With PET-OMAD-S+D3(BJ) (machine-learned potential), we obtain for YAgSe2 in No. 156 a softest optical mode frequency at q = 0 (negative if unstable) of 70.33 1/cm.
Calculations on the (010) surface of InAl3As4 in Cm (10.2 Å film) with DFT-PBEsol yield a calculated electronic band gap of 0.8 eV.
With DFT-PBEsol, we obtain for a neutral F vacancy in Li4NF in I41/a (24-atom cell) a net spin magnetisation per cell of 0.958 Bohr magnetons and a largest local magnetic moment (spin contribution) of 0.040 Bohr magnetons.
Calculations on a (010)-oriented surface of ordered Hf0.5Ti0.5Si in No. 31 (13.3 Å film) with DFT-PBEsol yield a calculated electronic band gap of 0.0 eV.